Simulation summary

* monoclinic InGaZnO4 (P2/m), (Sn_In + Li_Zn) complex, with an ordered cation distribution, In sublattice site surrounded by 6 O at 2.19 Å on average, net spin moment 2 μB when the charge is +2 and 1 μB when it is +1: HISS (remark: the pair isn't bound at some charges; this method missed its lab check) ε(+2/+1) − E_v 0.46 eV, E_c − ε(+2/+1) 3.58 eV
* gaseous Rh(thd)(CO), name: carbonyl(2,2,6,6-tetramethyl-3,5-heptanedionato)rhodium: G0W0@ωB97X-D3(BJ)//ωB97X-D3(BJ) (remark: not checked against measurements) binding energy of occupied level 7 counted down from the HOMO, degenerate levels counted once 11.1 eV, binding energy of occupied level 8 counted down from the HOMO, degenerate levels counted once 11.9 eV, binding energy of occupied level 9 counted down from the HOMO, degenerate levels counted once 12.8 eV, binding energy of occupied level 10 counted down from the HOMO, degenerate levels counted once 13.1 eV, binding energy of occupied level 11 counted down from the HOMO, degenerate levels counted once 13.2 eV, binding energy of occupied level 12 counted down from the HOMO, degenerate levels counted once 13.7 eV
* C substituting for Si close to the interface of SiO2 with the polar 4H-SiC surfaces, 0.9 Å into the amorphous SiO2 from interface 2, the C face, (000-1), of 4H-SiC against SiO2, at a site bonded to 1 C + 3 O: HISS (remark: one site in one model; one charge is only metastable; the same calculation in HSE06 missed its lab check) defect level (0/-1) above E_V of 4H-SiC 5.57 eV, defect level (0/-2) above E_V of 4H-SiC 4.95 eV, defect level (-1/-2) above E_V of 4H-SiC 4.32 eV
* non-crystalline In–Ga–Zn oxide with [In]:[Ga]:[Zn] = 3:2:1, O atom (bonded to 2 In and 1 Ga at 1.91 to 2.17 Å), no defects, quench #5: r2SCAN with semicore states (remark: such values missed their lab check; a learned potential made the glass) C_Q(¹⁷O) 2.24 MHz
* amorphous In-Ga-Zn oxide (In:Ga:Zn = 2:1:3), H atom (neighbours Zn at 1.62 Å (which has 3 O), In at 1.89 Å (5 O); nearest O at 2.24 and 2.34 Å) at interstitial H (charge -1; as H on metal; nearest metals Zn at 1.6 Å, In at 1.9 Å, Zn at 2.4 Å, Zn at 2.5 Å and Ga at 2.9 Å): HSE06 on r2SCAN geometries (remark: such values missed their lab check, which had only other elements; a learned potential made the glass; usually not the lowest form at this charge) ²H quadrupole coupling C_Q (eQV_zz/h) 0.052 MHz, asymmetry parameter of the nuclear quadrupole interaction 0.69
* amorphous In2O3, defect-free, quenched sample 7: HSE06 ΔSCF on r2SCAN geometries (remark: such values missed their lab check; a learned potential made the glass) avg. O 1s − In 3d BE separation shift (sample minus In2O3 crystal) -0.18 eV
* gas-phase abstraction Ru(dmbd)(CO)3 + Br → Ru(CH3C(CH2)C(CH2)CH2)(CO)3 + HBr, dmbd: 2,3-dimethylbutadiene: r2SCAN-D4//ωB97X-D3(BJ) (remark: the same calculation in ωB97M-V missed its lab check on activation energies; the saddle lies below the separated products) activation enthalpy ΔH‡ at 298 K for the doublet pathway from isolated reactants -16.6 kJ/mol
* zinc blende InP (F-43m), (P_In + C_P) complex, charge -1, C3v symmetry, local vibrational mode: the highest of 6, mainly a stretch of P-C: r²SCAN harmonic isotope shift ν(¹³C) − ν(¹²C) for substitution of the defect C atom -23.6 1/cm
* a shorted capacitor of wurtzite Zn0.67Mg0.33O (0001) between Hf(0001) electrodes, 8 cation planes thick, ordered alloy with zigzag chains of the rarer cation, hcp Hf strained to fit the film, single domain, planes counted from the interface that the polarization points away from: r2SCAN+rVV10 (remark: not checked against measurements; an interface reacted) out-of-plane polar off-centering of cations relative to anions in cation plane 1 3.02 Å, out-of-plane polar off-centering of cations relative to anions in cation plane 2 0.62 Å, out-of-plane polar off-centering of cations relative to anions in cation plane 3 0.62 Å, out-of-plane polar off-centering of cations relative to anions in cation plane 4 0.62 Å, out-of-plane polar off-centering of cations relative to anions in cation plane 5 0.61 Å, out-of-plane polar off-centering of cations relative to anions in cation plane 6 0.60 Å
* reaction 1/11 Mo5Si3(s) + MoI4(g) → 16/11 MoI2(s) + 3/11 SiI4(g): r2SCAN+rVV10//rev-vdW-DF2 (remark: this method missed its lab check, putting depositions too far uphill) reaction energy without zero-point or thermal corrections -1.99 eV, reaction free energy at 200 °C with each gas at 1 bar -1.08 eV, reaction free energy at 300 °C with each gas at 1 bar -0.91 eV, reaction free energy at 400 °C with each gas at 1 bar -0.73 eV
* CH2CNCCH2(ads) on CoSi2(110) with Co/Si termination: rev-vdW-DF2 (remark: this method missed its lab check) formation energy w.r.t. CH4(g) + NH3(g) + H2(g) 4.47 eV
* thermal ALD of TiSi2 on Si/Ti-terminated C54-TiSi2(131) (axes a < b < c) from Ti(C6H6)2, then SiHCl3, then H2, doses: 10 Pa for 2 s then 100 Pa for 10 s then 100 Pa for 10 s, with 5 s purges: a mean-field microkinetic model on rev-vdW-DF2 (worse than guessing on published processes) (remark: this model missed its lab check; the model has no sink for the precursor's carbon, so any that stays limits growth; some by-products' volatility is assumed; whether it grows is reversed if a metal atom can join or leave the film with one halogen; no growth of TiSi2, with solid SiC favoured; that may be false, as this functional puts deposition too far uphill) net GPC (Si, 100 °C) 0.00 atoms/nm², net GPC (Ti, 100 °C) 0.00 atoms/nm², net GPC (Si, 200 °C) 0.00 atoms/nm², net GPC (Ti, 200 °C) 0.00 atoms/nm²